DFT results

We ran EAM (force field) on AgCu₈ in No. 148 and found that its energy relative to the P-31m structure is -0.22 meV/atom.